Simulation summary

(111) facet of Y$_2$O$_3$ in the bixbyite structure, hydroxylated to 3.1 bridging OH per nm², surface Y atom (bonded to 5 O, and to O of the adsorbate; 1.5 Å below the adsorbate-free surface's top heavy atom; one of 2 alike) beside reacted hexafluoroacetylacetone (enol) (split into C5HF6O2 (on Y) and H (on O)), θ = 0.52 nm⁻² by PBEsol ΔSCF on r²SCAN+rVV10 geometries (remark: its lab check passed, but had no case like this; its calibration, in a metal, may not carry over; other products may be lower; less sure for a transition metal in a compound) -> Y 3d5/2 BE (vs. E$_{vac}$ of the adsorbate-free surface, one-point calibration to experiment) 160.15 eV